Calculated properties

The band of the umbrella of CH3 bonded to N (one mode per cell) at the reacting site before the step O-Hf(NEtMe)(OH)2* + H2O → O-Hf(OH)3* + HNEtMe (earlier: Hf(NEtMe)4 binds at O-H and loses NEtMe as HNEtMe, then H2O replaces the grafted group's NEtMe with OH, releasing HNEtMe (twice)) on α-cristobalite SiO2(101) with 4.9 single silanols per nm² (1.6 nm² cell) was studied in rev-vdW-DF2 (remark: such values missed their lab check in r2SCAN+rVV10), where its vibrational frequency in the harmonic approximation equals 1405 cm⁻¹.

Within DFT-PBEsol, Al(111) with Au in a quarter of its top layer (remark: the added element's arrangement is assumed) is found to have a WF of 4.13 eV.

The reaction La-O + HF → La-F + H-O of one molecule with one La-O bond in La2Hf2O7 with an amorphous structure (at one 2.43 Å bond picked for a low transition state, with the attacked La bonded to 5 O, and the leaving O to 1 Hf and 2 La at angles of 118° and 129° to the bond, in the product) was studied in r²SCAN+rVV10 (remark: a learned potential made the glass; other bonds change too; the molecule falls apart with no barrier; the attacked bond doesn't fully break), where its La–O distance (attacked atom to leaving atom) equals 2.56 Å, its distance between the attacked La and the F of the molecule equals 2.48 Å, its distance between the F of the molecule and the transferred H equals 3.66 Å and its O(leaving)–H(transferred) distance equals 0.98 Å.

Within DFT-r2SCAN, interstitial Li at the In core of the 30° Shockley partial in InP in F-43m (Burgers vector 1/6⟨112⟩, line along ⟨110⟩, glide plane (111), core structure: glide set, with its core atoms paired along the line, one defect per 16.7 Å of line) is found to have a shortest interatomic distance to Li at the core in charge state +1 of 2.59 Å, a Löwdin Q(Li), core site, charge state +1 of 0.77 e, a separation between the most favourable binding site and the centre of the dislocation core in charge state +1 of 2.1 Å and an excess Voronoi volume of its most stable site in the clean dislocation core, for charge state +1 of 2.1 %.

a P vacancy with added F near the interface of Al2O3 on In-terminated InP(001) (2.0 Å into the InP from interface 1, the upper cation-terminated (001) face of InP against Al2O3) was studied in TASK (remark: one site in one model; a metastable level in HSE06; includes a wider rearrangement of the stack; the same calculation in HSE06 missed its lab check), where its Fermi level position above the InP VBM where the stable charge state changes between -1 and -2 equals 1.65 eV.

A freestanding 1.3 nm (110) film of Al3 Sc1 in #221 (9 atomic layers, both faces Al-terminated, with 4.2 H atoms/nm² adsorbed in an ordered layer on the top face) was studied in DFT-r2SCAN, where its H height above the topmost atom of the film equals 1.14 Å and its minimum distance between adsorbed H and its nearest Al neighbor equals 1.80 Å.

Within r²SCAN molecular dynamics, the recoil ejection of HfF4 from the surface of amorphous HfO2 with fluorine, reconstructed (kick along the outward normal to the group HfF4 as a whole with ligands that it shared with its neighbours, which has 2 Hf-O and 3 F-Hf bonds to the surface and whose Hf lies 1.90 Å below the highest atom, 1.19 nm² cell at 0 K, one trajectory after a recoil of 11.81 eV) (remark: may be off, as the trajectory didn't conserve energy well; a learned potential made the glass) is found to have a maximum attractive force on the departing HfF4 of 6.74 eV/Å, a Δz of HfF4 at F_max of 0.57 Å, an outgoing polar angle θ_out of HfF4 at the point of escape of 49 degrees, an E_trans,∥(HfF4) on clearing the surface of 0.59 eV, an internal kinetic energy of HfF4 at the moment of escape of 1.07 eV and a slab KE as the HfF4 fragment clears the surface of 1.52 eV.

the reaction between surface-bound Ta(CH3O)3(NH2) and one hydrogen adatom to give Ta(CH3O)2(NH2) and CH3OH, both adsorbed, on the N-terminated (10-11) face of epsilon-phase TaN was studied in harmonic transition-state theory on r²SCAN+rVV10//rev-vdW-DF2 (remark: the same calculation in rev-vdW-DF2 missed its lab check on barriers; a much lower path may exist; only an estimate, as no saddle converged), where its log10(k_f/s⁻¹) at 200 °C, per site at unit coverages equals -9.7, its log10(k_f/s⁻¹) at 300 °C, per site at unit coverages equals -5.3, its log10(k_f/s⁻¹) at 400 °C, per site at unit coverages equals -2.2 and its log10 of the reverse rate coefficient in s⁻¹ per surface site at 300 °C, for unit coverages of the reacting species equals 8.9.

Within harmonic transition-state theory on optB88-vdW//rev-vdW-DF2, the elementary step Al(CH3)3* → Al(CH3)2* + CH3* on the Mo(110) surface precovered by acetylacetonate (2.3 per nm²) (1.75 nm² cell, acac: acetylacetonate) (remark: the same calculation in rev-vdW-DF2 missed its lab check on clean surfaces' barriers; the layer has a lower arrangement that the search missed; may be too fast, as any rise to the separated fragments isn't counted) is found to have a base-10 logarithm of the forward reaction rate constant in s⁻¹ at 200 °C of 12.3, a base-10 logarithm of the forward reaction rate constant in s⁻¹ at 300 °C of 12.5, a base-10 logarithm of the forward reaction rate constant in s⁻¹ at 400 °C of 12.6 and a log10 of the reactive sticking coefficient at 300 °C, neglecting site blocking by the layer of -0.1.

Within DFT-r2SCAN, H interstitial in amorphous In-W-Zn-O (In:W:Zn = 3:1:2) (155-atom sample no. 3) (remark: a learned potential made the glass; not checked against measurements) is found to have an average site energy over all O sites, referenced to the lowest-energy configuration found, q = +1 of 0.84 eV and a standard deviation of the energy over all O sites, charge +1 of 0.36 eV.

Within r²SCAN + T-matrix and Boltzmann transport, a Sr dopant on a Si site in β-Si3N4 (charge -2, Sr relaxed off the site, like an interstitial beside a vacancy, no free-carrier scattering, 1e20 defects/cm³, 300 K, relaxation-time approximation) (remark: this method missed its lab check on dopants that give free carriers; the defect's scattering is probably a little low; this method makes the pure crystal's conductivity far too high) is found to have a frequency at which the cumulative κ_L reaches 50% of its total of 3.2 THz and a phonon MFP Λ at κ_cum/κ_L = 50% of 130 nm.

Within DFT-HSE06, an interstitial F atom adjacent to a Ca dopant on a Ga site in wurtzite GaN (charge -1, spin 1/2, about C1 symmetry, nucleus: Ga with 4 N at 1.93 to 1.95 Å, 4.5 Å from the atom with the most spin) is found to have a C_Q(⁶⁹Ga) of -5.59 MHz, an asymmetry parameter of the electric-field-gradient (EFG) tensor of 0.54, a ∫(ρ↑ − ρ↓) dV over the atom's Voronoi cell of 0.008 electrons, a local s-channel spin population (PAW-sphere projection) of 0.001 electrons, a spin-up minus spin-down p occupation in the atom's PAW sphere of 0.007 electrons and a d-projected spin magnetization within the atom's PAW sphere of 0.002 electrons.

A Ga atom (with a share of the trapped electrons; neighbours O at 1.94, 2.00, 2.01 and 2.20 Å; nearest metal Ga at 2.54 Å; 3.38 Å from the defect) at interstitial H (charge -1; as a hydroxyl; nearest metals Ga at 2.4 Å, Ga at 2.5 Å, Ga at 2.5 Å, Ga at 2.7 Å and Ga at 2.8 Å) in amorphous In-Ga mixed oxide with a molar In-to-Ga ratio of 1:5 was studied in r²SCAN ΔSCF (remark: not checked against measurements; a learned potential made the glass; metals trap two of the electrons, and in HSE06 such forms are almost never as stable as charge +1; without the cell's charged background, about 0.2 eV higher per unit of positive charge), where its gallium 2p core-level binding energy minus its mean value in the film without defects equals -0.25 eV.

Within harmonic transition-state theory on optB88-vdW//rev-vdW-DF2, the surface reaction SiI3N(C(CH3)(NCH(CH3)2))(CH(CH3)2)(ads) → SiI2N(C(CH3)(NCH(CH3)2))(CH(CH3)2)(ads) + I(ads) on CoSi2(110) with Co/Si termination (remark: the same calculation in rev-vdW-DF2 missed its lab check on barriers; further bonds break past the saddle) is found to have a log10 of the reverse rate coefficient in s⁻¹ per surface site at 300 °C, for unit coverages of the reacting species of -5.2 and a log10 γ at 300 °C, γ = reaction probability per gas-surface collision of -0.1.

a single aluminum vacancy near the interface of fully strained Al0.25Ga0.75N on (0001)-oriented GaN (6.1 Å into the Al0.25Ga0.75N from interface 2, the N face, (000-1), of GaN against Al0.25Ga0.75N, at a site bonded to 4 N) was studied in TASK (remark: one site in one model; the defect moves or rebonds away from this site; the same calculation in HSE06 missed its lab check), where its U_eff (q = +3) equals 1.17 eV.

Within DD-RSH-CAM, a Ca dopant on an Al site in Al3 Ga1 P4 in #215 (an ordered alloy) (remark: a lower state may be missing; a further charge may be stable; this method missed its lab check) is found to have a lower limit of the stable charge states of -1 e.

gaseous VH(NHMe)3 (name: hydridotris(methylamido)vanadium) was studied in binary-encounter-Bethe (BEB) theory on G0W0 levels//ωB97X-D3(BJ) (remark: not checked against measurements), where its total electron impact ionisation cross-section at 50 eV equals 21.2 Å², its total electron impact ionisation cross-section at 70 eV equals 22.5 Å², its total electron impact ionisation cross-section at 100 eV equals 22.0 Å², its total electron impact ionisation cross-section at 200 eV equals 17.6 Å², its total electron impact ionisation cross-section at 500 eV equals 10.4 Å² and its total electron impact ionisation cross-section at 1000 eV equals 6.35 Å².

Re_Ag at the 1/2⟨110⟩ edge dislocation in Ag in #225 (Burgers vector 1/2⟨110⟩, line along ⟨112⟩, glide plane (111), one defect per 9.9 Å of line) was studied in DFT-PBEsol (remark: the same calculation in r2SCAN missed its lab check; only the best place tried, as it's hardly bound or is repelled), where its segregation energy to the dislocation, sign chosen so that positive means attraction equals 0.01 eV.

Within RPBE//rev-vdW-DF2, Si3H8(ads) → SiH3SiH2(ads) + SiH3(ads) on Mo3Si(110) (Si termination, Si precoverage 8.9 nm⁻²) (1.35 nm² cell) (remark: the reactant is unbound in this method, so this means little) is found to have a forward barrier E_a,fwd, referenced to the adsorbed reactant of 0.92 eV.

Within DFT-r2SCAN, C at a vacancy trap on the Si sublattice of Si2 W1 in #139 (C next to 1 Si and 4 W, including the vacancy's formation, C taken from diamond, removed Si referred to the pure element) (remark: not checked against measurements; vacancy energies converge slowly with the cell's size in this crystal) is found to have a solution energy without ZPE correction of 3.76 eV.

A Mo dopant on a Si site in 4H-SiC (4H polytype, charge -1, spin 3/2, on the quasi-cubic site of Si, about Cs symmetry, nucleus: Si with 4 C at 1.85 to 1.91 Å, 3.16 Å from the atom with the most spin, mean of 2 alike) was studied in DD-PBE0 on HSE06 geometries (remark: the isotropic part lacks core polarization), where its ²⁹Si isotropic hyperfine coupling constant equals -15.5 MHz and its b(²⁹Si) (A∥ = a + 2b) equals -0.75 MHz.

the reaction Ni(iPr-amd)2* → Ni(CH3CH(CH3)NC(CH3)NC(CH3)CH3)(iPr-amd)* + H* on Al/Ni-terminated NiAl(110) precovered with 8.5 H per nm² (1.64 nm² cell, iPr-amd: N,N'-diisopropylacetamidinate) was studied in RPBE//rev-vdW-DF2 (remark: the barrier may be far too high, as the path may not begin at the reactant's lowest pose; the surface itself rearranges; the clean surface was searched harder than the layer), where its transition-state destabilisation relative to the clean surface, both energies referenced to the gas (positive = less stable) equals -0.01 eV.

Within r²SCAN molecular dynamics, the recoil ejection of WO from the surface of O/W(110) (2×1), θ = 0.5 ML, threefold-hollow adsorption (kick along the outward normal to the group WO as a whole with ligands that it shared with its neighbours, which has 10 W-W and 2 O-W bonds to the surface and whose W lies 1.20 Å below the highest atom, 1.13 nm² cell at 0 K, one trajectory after a recoil of 10.74 eV, the departing fragment being the kicked atoms with any ligands that hung on them, less any that have broken away) is found to have a magnetic moment within the departing fragment's atomic spheres at 202.41 fs of 4.44 μ_B, a magnetic moment within the departing fragment's atomic spheres at 268.41 fs of 4.49 μ_B and a magnetic moment within the departing fragment's atomic spheres at 349.4 fs of 4.52 μ_B.

An ordered monolayer of the alcohol C8H18O (R-OH → RO* + ½ H2, R = octyl) on clean RuAl(110) surface (5.32 molecules per nm², 2 per cell) was studied in rev-vdW-DF2 (remark: this kind of calculation missed its lab check; r2SCAN+rVV10's magnetism here may be an artefact), where its z_max(molecules) − z_max(uncoated surface), excluding H atoms equals 10.1 Å.

A B dopant on an In site in wurtzite InN in #186 (charge +1, 1 unpaired electron, B relaxed off the site, no free-carrier scattering, 1e20 defects/cm³, averaged over directions) was studied in r²SCAN + T-matrix and Boltzmann transport (remark: this method missed its lab check on dopants that give free carriers; the defect's scattering is probably a little low; leaves out scattering by the defect's spin or reorientation), where its κ_L at 200 K equals 61.4 W m-1 K-1, its κ_L at 400 K equals 36.3 W m-1 K-1 and its κ_L at 600 K equals 26.5 W m-1 K-1.

As-site-doped GaAs (F-43m) with 6.9×10²⁰ Sb atoms per cm³ (3.12% of that sublattice) (periodic array of neutral dopants, at the undoped r2SCAN lattice, no spin-orbit coupling) was studied in TASK on r²SCAN geometries (remark: not checked against measurements), where its rms electron–impurity matrix element times supercell volume at momentum transfer 0.96 Å⁻¹, 0.42 eV from the band edge equals 62 eV Å³.

An interstitial S atom in O2 Ru1 in #136 (most stable site, S next to 3 O, host Ru displaced off the lattice sites) was studied in DFT-r2SCAN (remark: run without spin, though r2SCAN would give the crystal moments), where its closest S-O contact equals 1.50 Å and its S–vacancy distance (vacancy on the nearest ideal Ru site) equals 0.70 Å.

Y/V co-substituted Pca2₁ HfO2 (Y on 9.38% of cation sites, V on 9.38% of cation sites) (stress-free, one quasi-random Hf26Y3V3O64 cell, uniform polarization reversal through the tetragonal structure) was studied in DFT (LDA) (remark: the same calculation in r2SCAN+rVV10 missed its lab check; real films switch at far lower fields), where its forward intrinsic coercive field (maximum-slope estimate from the switching path) equals 18.7 MV/cm and its backward intrinsic coercive field (maximum-slope estimate from the switching path) equals 12.3 MV/cm.

Within rev-vdW-DF2, the band of the antisymmetric Zn-O stretch of O bonded to Hf and two Zn (one mode per cell) at the reacting site before the step O-H* + O-HfCl3* → (O)2HfCl2* + HCl (earlier: HfCl4 binds at O-H and loses Cl as HCl) on amorphous InGaZnO4 with 6.9 OH per nm² (1.2 nm² cell) (remark: not checked against measurements; one small patch, and a learned potential made the glass; less sure, as it couples to atoms that were held) is found to have an infrared intensity I_⊥ (per cell, field perpendicular to the surface plane) of 0.4 km/mol.

the gas-phase protolysis Pt(CH3)3Cp + CH3CH2OH → Pt(CH3CH2O)(CH3)2Cp + CH4 was studied in ωB97X-D3(BJ), where its Pt–C bond distance (reacting bond, first reactant) equals 2.05 Å, its Mayer bond index for the Pt-C bond that reacts in the first reactant equals 0.94, its Hirshfeld stockholder charge of the first reactant's platinum atom equals 0.49 e, its second reactant's reacting H–O bond length equals 0.96 Å and its MBO of the reacting H–O bond in reactant 2 equals 0.98.

An Y dopant on a Sn site in rutile SnO2 (net spin 2 μB at charge +1 and 1 μB at charge 0) was studied in HISS (remark: this method missed its lab check), where its (+/0) thermodynamic transition level above the valence band edge equals 0.95 eV and its (+/0) thermodynamic transition level below the conduction band edge equals 3.10 eV.

A Si atom (bonded to 1 H at 1.48 Å, 2 O at 1.64 to 1.65 Å and 1 Si at 2.31 Å; bonded to the added H; 0.2 Å into the Si0.5Ge0.5 from the interface) at interstitial H (charge 0; spin moment 1 μB; 0.6 Å into the amorphous SiO2 from the interface) in a stack of SiO2/strained-Si0.5Ge0.5(001) (in-plane lattice constant of Si) was studied in r²SCAN ΔSCF on HSE06 geometries (remark: atoms' shifts narrowly missed their lab check; one small model of the interface; the alloy is an ordered stand-in; the mean of any spin-split line; includes a wider rearrangement of the stack; the frozen core made Si's shifts 12% too large in test molecules), where its Si 2p core-level shift (CLS) from the mean binding energy inside the Si0.5Ge0.5 in the absence of the defect equals 1.96 eV.